Simulation summary

We ran r²SCAN+D3(BJ)+SOC on a neutral Zn vacancy (14-fold site) in Ag1 Rh2 Zn3 (Cmmm, no. 65) (24-atom simulation cell, with respect to the elemental phases) and found that its formation energy is 2.49 eV. When a neutral Sn vacancy in Ni2SnSb (P-6m2) (32-atom cell) is calculated with optB86b-vdW, the density of states within about 0.4 eV of the Fermi level is 0.536 states/eV per atom.